Ir_{W} in 2H-WSe2 (with the pure elements as reservoirs) was studied in HSE06 (remark: a hybrid suits this metal reservoir poorly; not checked against measurements), where its formation energy with Fermi level in mid gap equals 3.11 eV, its most stable charge with Fermi level in mid gap equals 0.00 e, its formation energy with Fermi level at valence band top (charge +1) equals 2.48 eV, its formation energy with Fermi level at valence band top (charge 0) equals 3.11 eV and its formation energy with Fermi level at valence band top (charge -1) equals 4.02 eV.
The band of the torsion of OH bonded to Ta (mixed with the Ta-O stretch of OH bonded to Ta; one mode per cell) on amorphous Ta2O5 with 4.7 OH per nm² (1.3 nm² cell) was studied in PBEsol (remark: such values missed their lab check in r2SCAN+rVV10; one small patch, and a learned potential made the glass), where its harmonic wavenumber equals 813 cm-1.
Within HSE06 on r²SCAN+rVV10 geometries, wurtzite Al0.67Sc0.33N with O on 12.5% of the anion sites and compensating vacancies on 4.17% of the cation sites (stress-free, one quasi-random Al30Sc16N42O6 cell, uniform polarization reversal through the layered hexagonal structure) (remark: not checked against measurements) is found to have a switching barrier of 98.8 meV per formula unit.
SiH2CH2CHCH2* dissociation to SiHCH2CHCH2* + H* on the CoSi(100) surface exposing both Co and Si was studied in optB88-vdW//rev-vdW-DF2 (remark: the same calculation in rev-vdW-DF2 missed its lab check; the top lies below the separated reactants or products), where its activation barrier from the adsorbed reactant equals 0.21 eV.
Within PBE0-D3(BJ)/SMD//B3LYP-D4 with no outer waters, the aqueous conversion of [VO2(C4H4O6)(H2O)]⁻ (distorted trigonal bipyramidal, singlet, ligand bound by 1 alcohol O and 1 carboxyl O, protonated at alcohol O and carboxyl O) to [VO(C4H4O6)(OH)2]⁻ (trigonal bipyramidal, singlet, ligand bound by 1 alcohol O and 1 carboxyl O, protonated at alcohol O and carboxyl O) (balanced by liquid water; ligand, in any protonation state: L-tartrate) (remark: not checked against measurements) is found to have a standard Gibbs energy change at 25 °C of -3.3 kJ/mol.
Within HSE06 (partly with r²SCAN force constants) + T-matrix and Boltzmann transport, Si_{N} in zinc-blende BN (charge +2, 3 unpaired electrons, no free-carrier scattering, 1e20 defects/cm³) (remark: the same calculation in r2SCAN missed its lab check on dopants that give free carriers; the defect's scattering is probably a little low; leaves out scattering by the defect's spin or reorientation; from a small supercell, whose images affect the defect strongly) is found to have a reduction of the lattice thermal conductivity at 300 K of 52 % and an added thermal resistivity at 300 K of 1.2 m K/kW.
Within r2SCAN, an O atom (bonded to 1 In, 1 Ga and 2 Zn at 1.90 to 2.48 Å) in a-InGaZnO (In:Ga:Zn = 3:1:2) (defect-free, quenched sample 5) (remark: such values missed their lab check; a learned potential made the glass) is found to have a quadrupole coupling C_Q of ¹⁷O of 3.39 MHz and a field-gradient asymmetry η of 0.71.
Within r²SCAN-D4//ωB97X-D3(BJ), the gas-phase dissociative ionization e⁻ + Zn(SiMe3)2 → Zn(SiMe3)⁺ + SiMe3 + 2 e⁻ (remark: not checked against measurements) is found to have a thermochemical threshold energy at 0 K of 8.57 eV.